DFT results

Q: What does DFT (r2SCAN) give for Al4Co3Pt (#123)?
A: The L* value is 72, the colour parameter a* is 3, the b* is 3 and the C* is 4.

Task: estimate the DFT (r2SCAN) result for Rh3Tl2S2 (R-3m).
Answer: L* value 74, colour parameter a* -1, b* 11 and C* 12

Q: What does r2SCAN+rVV10 give for S2Se3Y6 (#166)?
A: The L* value is 78, the colour parameter a* is 3, the b* is 32 and the C* is 32.

Task: estimate the DFT (r2SCAN) result for SrRh4As3 (P4/mmm).
Answer: L* value 77, colour parameter a* 1, b* 3 and C* 3

Q: What does DFT (r2SCAN) give for Ca2Zn3Al (Fmmm)?
A: The L* value is 86, the colour parameter a* is 0.00, the b* is 8 and the C* is 8.

Q: What does DFT (r2SCAN) give for Au4Ga4In3 (#71)?
A: The L* value is 91, the colour parameter a* is 0.00, the b* is 2 and the C* is 2.

Q: What does DFT (r2SCAN) give for GaScSi (#63)?
A: The L* value is 80, the colour parameter a* is -3, the b* is 3 and the C* is 4.

Task: estimate the DFT (r2SCAN) result for La2Pt3GeSi4 (P-4m2).
Answer: L* value 77, colour parameter a* 1, b* 4 and C* 4

Task: estimate the DFT (r2SCAN) result for AlCo2Zr2 (#127).
Answer: L* value 80, colour parameter a* 0.00, b* 0.00 and C* 0.00

Q: What does DFT (r2SCAN) give for B4Co2W (#71)?
A: The L* value is 80, the colour parameter a* is -1, the b* is 6 and the C* is 6.

Task: estimate the DFT (r2SCAN) result for Al3Ir4Ti (#139).
Answer: L* value 75, colour parameter a* 1, b* 2 and C* 2

Q: What does DFT (r2SCAN) give for Mo3TaVW (#11)?
A: The L* value is 81, the colour parameter a* is 1, the b* is 0.00 and the C* is 1.

Task: estimate the DFT (r2SCAN) result for La2Pt4AgSi3 (P-4m2).
Answer: L* value 73, colour parameter a* 2, b* 1 and C* 2

Q: What does DFT (r2SCAN) give for ordered SrRh2In0.5Ga1.5 (#115)?
A: The L* value is 81, the colour parameter a* is -1, the b* is 5 and the C* is 5.

Task: estimate the DFT (r2SCAN) result for Au2GaGeLi2 (#187).
Answer: L* value 84, colour parameter a* 0.00, b* 1 and C* 1

Q: What does DFT (r2SCAN) give for pentlandite-type Co8PdS8?
A: The L* value is 82, the colour parameter a* is -4, the b* is -4 and the C* is 6.

Task: estimate the DFT (r2SCAN) result for Au3GeBi (Imma).
Answer: L* value 83, colour parameter a* -1, b* 2 and C* 2

Task: estimate the DFT (r2SCAN) result for Ge3Ir6SiY (#187).
Answer: L* value 75, colour parameter a* 1, b* 2 and C* 2

Task: estimate the DFT (r2SCAN) result for C4Nb3Zr (#166).
Answer: L* value 66, colour parameter a* 7, b* 4 and C* 8

Q: What does r2SCAN+rVV10 give for Bi2TeY3 (#164)?
A: The L* value is 68, the colour parameter a* is -3, the b* is 0.00 and the C* is 3.

Q: What does DFT (r2SCAN) give for Mg4Pd2Sn5 (#10)?
A: The L* value is 91, the colour parameter a* is -1, the b* is 3 and the C* is 3.

Q: What does DFT (r2SCAN) give for La3Ni4In4 (Immm)?
A: The L* value is 81, the colour parameter a* is -3, the b* is 2 and the C* is 4.

Task: estimate the DFT (r2SCAN) result for AsAuPd2 (#63).
Answer: L* value 79, colour parameter a* 2, b* 8 and C* 8

Task: estimate the DFT (r2SCAN) result for VRh6Sb (P4/mmm).
Answer: L* value 88, colour parameter a* 0.00, b* 0.00 and C* 1